Computed values

| compound | space group | method | remark | Li2CdPd–Li2CdSn mixing energy (Fm-3m endmembers as reference) [meV/atom] |
|---|---|---|---|---|
| tetragonal Li4Cd2SnPd intermetallic | P4/mmm, #123 | DFT (LDA) | doubtful: it includes the strain energy of another functional's geometry | 20.70 |
| cubic Li8Cd4Sn3Pd intermetallic | Pm-3m, #221 | DFT (LDA) | doubtful: it includes the strain energy of another functional's geometry | 14.36 |